PBEsol+D3 gives ordered SrSi0.5Ge0.5H6 (space group R-3m) an atomic volume of 9.5 Å^3/atom.
hybrid DFT (HSE06) gives W3MoCu2Al10 (space group P4/mmm) a near-Fermi-level density of states (DOS, window half-width ≈ 0.4 eV) of 0.079 states/eV per atom.
DFT (r2SCAN) predicts that Cu7Pt4Co (space group P2/m) has a mass density of 13.76 g cm⁻³, an average nearest-neighbor distance ⟨d_NN⟩ of 2.564 Å, a lattice parameter a of 5.272 Å, a b-axis lattice constant of 3.695 Å, a cell length c of 8.335 Å and a conventional unit-cell parameter β of 107.3 degrees.
Stillinger-Weber (force field) predicts that Cd3Zn2S2Te3 (space group Imm2) has a lowest optical phonon frequency at Γ (imaginary shown as negative) of 36.43 cm^-1.